First-principles data

formula & system & method & remark & infrared intensity per cell, sum of the two in-plane polarizations [km/mol] \\
\hline
amorphous SiO2 slab bearing 4.1 OH per square nanometer of surface & band of the bend of OH bonded to Si (mixed with the Si-O stretch of OH bonded to Si; the 3rd highest in wavenumber of 4 such; 2 modes per cell), in-plane cell area of 1.5 nm² & PBEsol & not checked against measurements; one small patch, and a learned potential made the glass; rough, from few k-points & 380 \\